Computed values

- Mg4TeSe2S (#115), Sb at the Te position (SbTe): the study of a defect (r2SCAN+rVV10, along one configuration coordinate) defect emission linewidth (FWHM) at T = 300 K 0.39 eV, Huang-Rhys factor of the defect 14.0
- Ba2V2O7 (#2), Sb at the vanadium position (Sb_V): the study of a defect (r2SCAN, along one configuration coordinate) defect emission linewidth (FWHM) at T = 300 K 0.66 eV, Huang-Rhys factor of the defect 29.7